First-principles data

DFT-r2SCAN gives O solute at an asymmetric (10 -6 -4 1)/(8 -6 -2 -9) boundary (θ = 70°) in HCP Ru (most stable arrangement found, 7.94 solute atoms per nm²) (remark: not checked against measurements; the solute changed the boundary's structure) a segregation energy from its most stable site in bulk Ru (negative if bound) (mean per solute atom) of -2.72 eV.